DFT results

HSE06-D3//r2SCAN+rVV10 predicts that CHF3 on clean Si0.5Ge0.5(100)-p(2×2) with buckled dimers (coverage 0.82 per nm², intact) (remark: the same calculation in r2SCAN+rVV10 missed its lab check; one random arrangement of the alloy) has an E_ads (negative for stable adsorption) of -0.23 eV.
rev-vdW-DF2 gives atomic fluorine adsorbed on rhodium (100) (remark: this method missed its lab check) an adsorption energy (negative values indicate binding) of -4.03 eV and an E_f (vs. HF(g), H2(g)) of -0.14 eV.
r2SCAN+rVV10 gives HNMe2 adsorbed on GaN(0001), with three Cl for every four top Ga atoms (coverage 0.95 per nm², intact) (remark: not checked against measurements; the slab has an unscreened polarization field) an E_ads (negative for stable adsorption) of -0.33 eV.
r2SCAN+rVV10//rev-vdW-DF2 gives chd adsorbed on Ru(0001) precovered with 5.9 Cl per nm² (1.02 nm² cell, chd: 1,3-cyclohexadiene) (remark: the same calculation in rev-vdW-DF2 missed its lab check on clean surfaces) an adsorption energy (negative values indicate binding) of -1.45 eV and a shift in adsorption energy vs. the clean surface (positive if weaker) of 1.44 eV.
optB88-vdW//rev-vdW-DF2 predicts that Ir(MeCp)(chd) adsorbed on Ir(211) precovered with 7.7 NH per nm² (1.82 nm² cell, chd: 1,3-cyclohexadiene) (remark: the same calculation in rev-vdW-DF2 missed its lab check on clean surfaces; an adsorbate's ring lies on the surface, and has nearly left its metal) has an adsorption energy (negative values indicate binding) of -1.82 eV.
optB88-vdW//rev-vdW-DF2 predicts that SiH2I2 adsorbed on Si-terminated MnP-type RhSi(011) (axes b < a < c) precovered with 10.1 F per nm² (1.58 nm² cell) (remark: the same calculation in rev-vdW-DF2 missed its lab check on clean surfaces; the surface itself rearranges; the layer rearranges into a lower form than its reference; the layer has a lower arrangement that the search missed; may include a further rebuilding of the surface) has an adsorption energy (negative values indicate binding) of -1.45 eV.
r2SCAN+rVV10//rev-vdW-DF2 predicts that CH3O-precovered (7.9 nm⁻²), Si-terminated TaSi2(10-12) with adsorbed SiHCl3 (1.53 nm² cell) (remark: the same calculation in rev-vdW-DF2 missed its lab check on clean surfaces; the surface itself rearranges; the layer rearranges into a lower form than its reference; an adsorbed state may be short-lived; the layer has a lower arrangement that the search missed; the search may have missed a lower arrangement of the layer; may include a further rebuilding of the surface) has an adsorption energy (negative values indicate binding) of -0.50 eV.
rev-vdW-DF2 gives H2 adsorbed on the silicon-terminated (112) face of tetragonal WSi2 already carrying 12.1 silicon adatoms per square nanometer (1.24 nm² cell) (remark: this method missed its lab check on clean surfaces) an adsorption energy (negative values indicate binding) of -0.07 eV and a shift in adsorption energy vs. the clean surface (positive if weaker) of -0.01 eV.
rev-vdW-DF2 predicts that AlMe2(OiPr) adsorbed on θ-TaN(0001), with a full layer of NH in the places of the next N (coverage 1.12 per nm², intact) (remark: not checked against measurements; an idealized termination; counts from the monomer, though the vapour can be largely dimers) has an E_ads (negative for stable adsorption) of -1.00 eV.
r2SCAN+rVV10//rev-vdW-DF2 predicts that CH3Br on the Al-terminated (110) surface of D0₂₃ ZrAl3 (remark: the same calculation in rev-vdW-DF2 missed its lab check) has an adsorption energy (negative values indicate binding) of -0.44 eV and a formation energy relative to CH4(g), HBr(g) and H2(g) of 0.41 eV.
rev-vdW-DF2//r2SCAN+rVV10 predicts that SiMe3(NHSiMe3) adsorbed on fluorinated bixbyite In2O3(111), with 3.4 bridging F per nm² (coverage 0.56 per nm², intact) (remark: not checked against measurements) has an E_ads (negative for stable adsorption) of -0.81 eV.
rev-vdW-DF2 predicts that N(CH3)2-precovered (3.7 nm⁻²), Si-terminated Mo3Si(110) with adsorbed SiH3N(CH3)2 (1.35 nm² cell) (remark: this method missed its lab check on clean surfaces; the layer rearranges into a higher form than its reference, and a lower one may exist; the search may have missed a lower arrangement of the layer) has an adsorption energy (negative values indicate binding) of -1.30 eV and a shift in adsorption energy vs. the clean surface (positive if weaker) of 0.97 eV.
RPBE//rev-vdW-DF2 predicts that CH3C(CH3)NH adsorbed on Hf/N-terminated HfN(100) (remark: the same calculation in rev-vdW-DF2 missed its lab check) has an adsorption energy (negative values indicate binding) of -0.85 eV and a formation energy relative to CH4(g), NH3(g) and H2(g) of 2.63 eV.
RPBE//rev-vdW-DF2 predicts that SiH3N(CH3)2 adsorbed on Si-terminated NiSi2(111) precovered with 1.7 PF3 per nm² (1.15 nm² cell) (remark: the same calculation in rev-vdW-DF2 missed its lab check on clean surfaces; an adsorbed state may be short-lived) has an adsorption energy (negative values indicate binding) of -0.09 eV and a shift in adsorption energy vs. the clean surface (positive if weaker) of -0.25 eV.
rev-vdW-DF2 gives SiHCl3 adsorbed on the silicon-terminated (112) face of tetragonal MoSi2 already carrying 16.9 silicon adatoms per square nanometer (1.24 nm² cell) (remark: this method missed its lab check on clean surfaces; the surface itself rearranges; the layer rearranges into a lower form than its reference; the layer has a lower arrangement that the search missed) an adsorption energy (negative values indicate binding) of -0.45 eV and a shift in adsorption energy vs. the clean surface (positive if weaker) of -0.05 eV.
r2SCAN+rVV10//rev-vdW-DF2 predicts that Mo(PhEt)2 adsorbed on Mo(110) precovered with 4.6 NH per nm² (1.75 nm² cell, PhEt: ethylbenzene) (remark: the same calculation in rev-vdW-DF2 missed its lab check on clean surfaces) has an adsorption energy (negative values indicate binding) of -1.56 eV and a shift in adsorption energy vs. the clean surface (positive if weaker) of 0.96 eV.
HSE06-D3//r2SCAN+rVV10 predicts that CF3COOH adsorbed at the bare (-111) face of monoclinic HfO2 (coverage 0.76 per nm², intact) (remark: not checked against measurements; at best metastable, as a reacted form is lower in r2SCAN+rVV10; a bond of the surface opens) has an E_ads (negative for stable adsorption) of -2.30 eV.
r2SCAN+rVV10//rev-vdW-DF2 gives ScCp2Cl adsorbed on Al/Sc-terminated Al3Sc(111) precovered with 15.3 Al per nm² (2.03 nm² cell) (remark: the same calculation in rev-vdW-DF2 missed its lab check on clean surfaces; the surface itself rearranges; the layer rearranges into a higher form than its reference, and a lower one may exist) an adsorption energy (negative values indicate binding) of -1.57 eV.
RPBE-D3//r2SCAN+rVV10 gives Sn(NMe2)4 adsorbed on Si(111), with one Cl on each top Si atom (coverage 0.87 per nm², intact) (remark: not checked against measurements) an E_ads (negative for stable adsorption) of -0.55 eV.
HSE06-D3//r2SCAN+rVV10 predicts that TaCl5* on rutile TiO2(110) fluorinated with 5.2 on-top and 5.2 bridging F per nm² (coverage 0.87 per nm², intact) (remark: not checked against measurements; depends on the slab's thickness; the surface is metastable, as it has a lower form) has an E_ads (negative for stable adsorption) of -0.92 eV.
optB88-vdW//rev-vdW-DF2 predicts that AlI on η2-CuAl(001) with mixed Al/Cu termination (cell axes ordered b < c < a) (remark: the same calculation in rev-vdW-DF2 missed its lab check) has an adsorption energy (negative values indicate binding) of -2.11 eV and a formation energy (reference species: Al(s), HI(g), H2(g)) of -1.79 eV.
RPBE//rev-vdW-DF2 gives H2 adsorbed on Si-terminated IrSi(011) (axes b < a < c) precovered with 8.9 Cl per nm² (1.57 nm² cell) (remark: the same calculation in rev-vdW-DF2 missed its lab check on clean surfaces) an adsorption energy (negative values indicate binding) of 0.22 eV.
r2SCAN+rVV10//rev-vdW-DF2 predicts that SiH3CH3 adsorbed on Ni/Si-terminated NiSi(111) precovered with 1.9 (EtCp) per nm² (1.54 nm² cell) (remark: the same calculation in rev-vdW-DF2 missed its lab check on clean surfaces) has an adsorption energy (negative values indicate binding) of -0.42 eV.
optB88-vdW//rev-vdW-DF2 predicts that I adatom added to Al/Ni-terminated NiAl(110) precovered with I at 7.5 nm⁻² (0.94 nm² cell) (remark: the same calculation in rev-vdW-DF2 missed its lab check on clean surfaces; the layer rearranges into a higher form than its reference, and a lower one may exist) has an adsorption energy (negative values indicate binding) of -1.68 eV and a shift in adsorption energy vs. the clean surface (positive if weaker) of 0.99 eV.
RPBE//rev-vdW-DF2 predicts that Co(iPr-amd)2 adsorbed on Co/Si-terminated CoSi(100) precovered with 14.1 Si per nm² (1.56 nm² cell, iPr-amd: N,N'-diisopropylacetamidinate) (remark: the same calculation in rev-vdW-DF2 missed its lab check on clean surfaces; may be bound too weakly, as this method favours another spin) has an adsorption energy (negative values indicate binding) of 0.58 eV.
RPBE//rev-vdW-DF2 gives Ru(acac)2(CO)2 adsorbed on Al-terminated RuAl(100) precovered with 14.9 Al per nm² (1.61 nm² cell, acac: acetylacetonate) (remark: the same calculation in rev-vdW-DF2 missed its lab check on clean surfaces; the program warned about an electronic state; an adsorbed state may be short-lived; the layer is metastable) an adsorption energy (negative values indicate binding) of 0.52 eV.
optB88-vdW//rev-vdW-DF2 predicts that SiF3N(CH3)2 adsorbed on Si-terminated ZrSi2(021) (axes c < a < b) (remark: the same calculation in rev-vdW-DF2 missed its lab check) has an adsorption energy (negative values indicate binding) of -0.61 eV and a formation energy with gas-phase CH4, NH3, SiH4, HF and H2 molecules as reference of -3.39 eV.
rev-vdW-DF2 gives Al(CH3)2Cl adsorbed on (110)-oriented IrAl with Al/Ir termination after predeposition of 15.6 Ir atoms/nm² (1.02 nm² cell) (remark: this method missed its lab check on clean surfaces; a bond is so stretched that an adsorbate may be little more than its pieces; an adsorbed state may be short-lived; it may split as it lands) an adsorption energy (negative values indicate binding) of -2.47 eV and a shift in adsorption energy vs. the clean surface (positive if weaker) of -0.54 eV.
r2SCAN+rVV10 gives EtOH adsorbed on α-cristobalite SiO2(101) with 4.9 Si-H per nm² (coverage 0.61 per nm², intact) (remark: not checked against measurements) an E_ads (negative for stable adsorption) of -0.37 eV.
RPBE-D3//r2SCAN+rVV10 predicts that trisilylamine adsorbed on fluorinated rutile SnO2(110), with 4.7 terminal F and 4.7 bridging F per nm² (coverage 0.78 per nm², intact) (remark: not checked against measurements; the gap nearly closes, so it's sensitive to the cell and method; depends on the slab's thickness; at best metastable, as a reacted form is lower in r2SCAN+rVV10) has an E_ads (negative for stable adsorption) of -0.62 eV.
optB88-vdW//rev-vdW-DF2 gives Pt(CH3)2(CO)2 adsorbed on Si-terminated PtSi(011) (axes b < a < c) precovered with 5.7 Cl per nm² (1.58 nm² cell) (remark: the same calculation in rev-vdW-DF2 missed its lab check on clean surfaces; the surface itself rearranges) an adsorption energy (negative values indicate binding) of -0.54 eV.
ωB97M-V//r2SCAN+rVV10 gives MoF6 adsorbed on bare InP(110) (coverage 0.68 per nm², intact) (remark: the same calculation in r2SCAN+rVV10 missed its lab check) an E_ads (negative for stable adsorption) of -1.06 eV.